At the r2SCAN level, W on the Ru sublattice at the Σ7 (321)[1̄11] symmetric tilt GB of CsCl-ordered RuAl (most stable site, solute coverage of 1 atom per 1.00 nm²) shows a shortest W-Ru distance from the solute of 2.47 Å, a shortest W-Al distance from the solute of 2.65 Å, a Bader charge of the W solute of -0.06 e and a Voronoi volume of the W solute of 14.3 Å³.